Calculated properties

Formula  Space group  System  Functional  Remark  Surface energy [J/m2]
CdH₂ (111) surface  Fm3̄m  14.6-Å-thick slab  r2SCAN  doubtful: the cells may differ in a second way, such as a distortion that only some of them made, so their differences needn't come from the stated change  -0.04
HfTiAg (100) surface  I4mm  7.7-Å-thick slab  PBEsol  -  2.08
InGa₄As₅ (112̄0) surface  R3m  6.1-Å-thick slab  PBEsol  -  0.66
MnAuZn₂ (110) surface  P4/mmm  3.9-Å-thick slab  LDA  doubtful: it includes the strain energy of another functional's geometry  1.93